Calculated properties

* Ca2Br3Cl (space group Pm): DFT (r2SCAN) lattice constant a 6.512 Å, lattice constant b 4.297 Å, lattice constant c 6.826 Å, density 3.091 g/cm³, mean distance to the nearest neighbour 2.829 Å, β of the conventional cell 92.03 °